Computed values

## KCdSbCl6 (space group P312)
DFT (PBEsol) results
remark: doubtful
mean electron mass: 1.05 electron masses

## HfZr4CN4(010) slab (space group Imm2), 4.6 Å thick
r2SCAN+SOC results
remark: doubtful: it includes the strain energy of another functional's geometry
surface energy: 1.66 J/m²